ZB gallium arsenide, Pt-for-Ga substitution, charge -1 by DFT-HSE06 (remark: rough, as its electronic state depends on the k-points; the force constants are rough) => stretching force constant between Pt and As (the 4 nearest As) 7.2 eV/Å²